Calculated properties

At the r²SCAN level, Ge2 Mn1 O6 Tl2 [Fdd2] shows a magnetic moment of 0.5 μB/atom.

According to PBEsol, AuCu3-type YTl₃ [Pm3̄m] has a bulk modulus of 56 GPa.